Simulation summary

At the r2SCAN meta-GGA level, Au₂Cu₂Hf (#166) shows an average imaginary part of the interband relative permittivity (800–2500 nm) of 21.